Calculated properties

compound & space group & system & method & DFT-RPBE band gap energy E$_g$ [eV] & measured \\
\hline
Ti2Ni-type CoHf$_2$ & - & compare: mixture & RPBE & 0.00 & band gap = 0 eV (E9_3, a metal, no gap) \\
orthorhombic Al$_2$BeSiO$_6$ & Pna2$_1$, No. 33 & compare: mixture & RPBE & 5.49 & - \\